Computed values

Calculations on an isolated pair of neutral Be and Xe atoms (lowest electronic state found, spin-unrestricted) with scalar-relativistic r2SCAN yield a total spin squared ⟨S²⟩ at an interatomic distance of 0.125 Å of 2.01, a total spin squared ⟨S²⟩ at an interatomic distance of 0.15 Å of 2.00, a total spin squared ⟨S²⟩ at an interatomic distance of 0.2 Å of 2.00, a total spin squared ⟨S²⟩ at an interatomic distance of 0.25 Å of 2.01, a total spin squared ⟨S²⟩ at an interatomic distance of 0.3 Å of 2.01 and a total spin squared ⟨S²⟩ at an interatomic distance of 0.35 Å of 2.00.